Calculated properties

compound, space group, functional, result
tetragonal SrPtAgGa2, P4/nmm, DFT-r2SCAN, strontium 4d density of states at the Fermi energy per eV per strontium atom 0.55; platinum 5d density of states at the Fermi energy per eV per platinum atom 0.25; silver 4d density of states at the Fermi energy per eV per silver atom 0.071; gallium 4s density of states at the Fermi energy per eV per gallium atom 0.053; gallium 4p density of states at the Fermi energy per eV per gallium atom 0.62
Sr2InN, P21/m, r2SCAN+rVV10, strontium 4d density of states at the Fermi energy per eV per strontium atom 0.096; indium 5s density of states at the Fermi energy per eV per indium atom 0.085; indium 5p density of states at the Fermi energy per eV per indium atom 0.64; nitrogen 2p density of states at the Fermi energy per eV per nitrogen atom 0.070
tetragonal Ta3Be2, P4/mbm, DFT-r2SCAN, tantalum 5d density of states at the Fermi energy per eV per tantalum atom 0.90
hexagonal Sc2Co3Pd, P63/mmc, DFT-r2SCAN, scandium 3d density of states at the Fermi energy per eV per scandium atom 0.34; cobalt 3d density of states at the Fermi energy per eV per cobalt atom 0.39; palladium 4d density of states at the Fermi energy per eV per palladium atom 0.18
ScHfAu6, C2/m, DFT-r2SCAN, scandium 3d density of states at the Fermi energy per eV per scandium atom 0.74; hafnium 5d density of states at the Fermi energy per eV per hafnium atom 0.86; gold 5d density of states at the Fermi energy per eV per gold atom 0.081
orthorhombic MgNi2In2, Pmmn, DFT-r2SCAN, nickel 3d density of states at the Fermi energy per eV per nickel atom 0.60; indium 5s density of states at the Fermi energy per eV per indium atom 0.064; indium 5p density of states at the Fermi energy per eV per indium atom 0.45
orthorhombic CuMgSnS4, Imma, DFT-r2SCAN, copper 3d density of states at the Fermi energy per eV per copper atom 1.18; tin 5s density of states at the Fermi energy per eV per tin atom 0.007; tin 5p density of states at the Fermi energy per eV per tin atom 0.027; sulfur 3p density of states at the Fermi energy per eV per sulfur atom 0.74
Ti3Ir2CuGa2Al, Amm2, DFT-r2SCAN, titanium 3d density of states at the Fermi energy per eV per titanium atom 0.45; iridium 5d density of states at the Fermi energy per eV per iridium atom 0.16; copper 3d density of states at the Fermi energy per eV per copper atom 0.049; gallium 4s density of states at the Fermi energy per eV per gallium atom 0.025; gallium 4p density of states at the Fermi energy per eV per gallium atom 0.069; aluminum 3p density of states at the Fermi energy per eV per aluminum atom 0.058